{"formula": "Ta2MoGa(110) surface", "sg": "P4/mmm", "case": "7.0-Å-thick slab", "xc": "rMS-RPBEl", "electronic density of states near the Fermi level (within about 0.2 eV) [states/eV per atom]": 0.732}